Simulation summary

DFT-HSE06 predicts that a defect pair of Mg incorporated on the Si sublattice and a H interstitial defect in beta-silicon nitride (P63/m) (in its lowest form at each charge) (remark: the pair may not be bound; not checked against measurements) has a transition level above the valence band top at a hydrostatic volume change of -1.5% (-1/-3) of 4.721 eV, a transition level above the valence band top at a hydrostatic volume change of +1.5% (-1/-3) of 4.633 eV, a transition level above the valence band top at -2% biaxial strain in the (001) plane (-1/-3) of 4.806 eV, a transition level above the valence band top at +2% biaxial strain in the (001) plane (-1/-3) of 4.529 eV, a transition level above the valence band top at -1% strain under uniaxial stress along [100] in the most favourable orientation (-1/-3) of 4.687 eV and a transition level above the valence band top at +1% strain under uniaxial stress along [100] in the most favourable orientation (-1/-3) of 4.647 eV.